First-principles data

According to r2SCAN, SrCo₂AsN in Cmcm has a zz component of the Sr electric-field-gradient tensor in its principal axis system of -5.26 ×10²¹ V/m², an asymmetry parameter of the electric field gradient at Sr of 0.63, an absolute value of the nuclear quadrupole coupling constant of strontium of 38.8 MHz, a highest-frequency Sr NQR line of 6.26 MHz, a zz component of the Co electric-field-gradient tensor in its principal axis system of 4.11 ×10²¹ V/m² and an asymmetry parameter of the electric field gradient at Co of 0.08. According to r2SCAN, CaMg12 in I4/mmm has a modulus of elasticity in shear of 24.6 GPa, a Young's modulus (Y) of 60.3 GPa, a Poisson's ratio σ of 0.23, a density of 1.74 g/cm^3, a hydrostatic bulk modulus of 36.6 GPa and an elastic anisotropy index Aᵁ of 0.13. At the r2SCAN+rVV10 level, Y6Bi2AsTe3 in C2/m shows a C46 of -10.3 GPa. At the r2SCAN level, Au₈In₂Al₃ in Cmmm shows a real part of the dielectric function at 633 nm of -24 and an ε_2 at 633 nm of 17. According to r2SCAN, Ba₅LaO₆ in C2/m has a width of the photon-energy range with hyperbolic dispersion of 0.00 eV and an average interband ε₂ between 800 and 2500 nm of 1.0. At the r2SCAN level, V₁₂Pt₃As in Pmmm shows a density of 9.73 g/cm^3. At the r2SCAN level, Ba₂MgSbO₆ in Fm-3m shows a real part of the dielectric function at 633 nm of 1.8 and an ε_2 at 633 nm of 0.21. At the r2SCAN level, K₂Hg₂TeO₆ in C2/m shows an effective mass of holes in the b direction of 2.5 m_e, a m_h* (7° from a) of 8.3 m_e and an effective mass of holes at 7° to the ab-plane normal of 40 m_e. According to r2SCAN, Sr2Rh3ZnSn4 in P-4m2 has an ε″ (interband, 3 eV) of 6.2 and an ε″ (interband, 5 eV) of 6.2. At the r2SCAN level, Sr₂AgFe₂N₃ in C2/c shows a mean Bader atomic volume of silver of 22.2 Å^3, a mean Bader atomic volume of strontium of 17.8 Å^3, a mean Bader atomic volume of iron of 13.0 Å^3 and a mean Bader atomic volume of nitrogen of 14.9 Å^3. According to r2SCAN, Zr₂CoPt in Amm2 (remark: metallic, and in good metals electrons carry most of the heat) has a K/G of 3.36, a speed of sound (longitudinal) of 4.60 km/s, a v_t of 2.12 km/s, a mean acoustic wave velocity of 2.39 km/s, a Debye temperature (Θ_D) of 272 K and a minimum lattice thermal conductivity of 0.72 W m⁻¹ K⁻¹. According to r2SCAN, TaVW₁₄ in Cmmm has an absolute value of the nuclear quadrupole coupling constant of vanadium of 1.12 MHz and a highest-frequency V NQR line of 0.231 MHz. According to r2SCAN+rVV10, Tl₃BrF₂ in P2₁/m has a modulus of elasticity in shear of 5.5 GPa, a Young's modulus (Y) of 15.0 GPa, a Poisson's ratio σ of 0.37, a density of 7.87 g/cm^3, a hydrostatic bulk modulus of 18.8 GPa and an elastic anisotropy index Aᵁ of 1.1. According to r2SCAN, Sr₂Pd₃PtGe₄ in P-4m2 has a lightness (L*) of 84, an a* coordinate in CIELAB color space of -1, a color parameter b* of 17 and a chroma C* of 17. According to r2SCAN, Y4MnGa12 in Im-3m has a J_s of 0.090 T and a DOS spin polarization at E_F of -12 %. At the r2SCAN level, γ-brass Au₅Cd₈ shows a mean Bader atomic volume of gold of 21.6 Å^3 and a mean Bader atomic volume of cadmium of 17.7 Å^3. According to r2SCAN, Sc₂Pd₉Sn in P4/mmm has an absorption cross section per unit volume of a small sphere in water from 400 to 700 nm of 11 μm²/μm³ and an absorption cross section per unit volume of a small sphere in water from 700 to 1350 nm of 4.4 μm²/μm³. At the r2SCAN+U level, CsKNpCl₆ in P-31c shows a zz component of the Cs electric-field-gradient tensor in its principal axis system of 3.57 ×10²¹ V/m², an asymmetry parameter of the electric field gradient at Cs of 0.00, an absolute value of the nuclear quadrupole coupling constant of cesium of 0.296 MHz, a highest-frequency Cs NQR line of 0.063 MHz, a zz component of the K electric-field-gradient tensor in its principal axis system of 1.47 ×10²¹ V/m² and an asymmetry parameter of the electric field gradient at K of 0.00. At the r2SCAN level, CaLaMg₂Ge₂ in P-3m1 shows a modulus of elasticity in shear of 39.2 GPa, a Young's modulus (Y) of 94.3 GPa, a Poisson's ratio σ of 0.20, a density of 4.34 g/cm^3, a hydrostatic bulk modulus of 49.0 GPa and an elastic anisotropy index Aᵁ of 1.3. At the r2SCAN level, NbRuB in P-62m shows an absolute value of the nuclear quadrupole coupling constant of ruthenium of 74.3 MHz and a highest-frequency Ru NQR line of 21.2 MHz. At the r2SCAN+rVV10 level, Ba₂Rh₂GeSi in P4mm shows a mean Bader charge on barium atoms of 0.97 e, a mean Bader charge on rhodium atoms of -0.83 e, a mean Bader charge on germanium atoms of -0.41 e and a mean Bader charge on silicon atoms of 0.12 e. At the r2SCAN level, Cs₃Be₂PaO₆ in P-3m1 shows a bulk modulus B of 51 GPa. At the r2SCAN+rVV10 level, YAgTe₂ in P2₁/c shows a volume of 30.9 Å³/atom. According to r2SCAN+U, NaZnCrCl₆ in P-31c has a VB1–VB2 splitting in the spin channel of the VBM of 0.00 eV.